Simulation summary

BeRh3SiZn in P3m1, #156
functional: r2SCAN
volume: 12 Å³ per atom

AgNbSe2 in P63/mmc, #194
functional: r2SCAN
volume: 20 Å³ per atom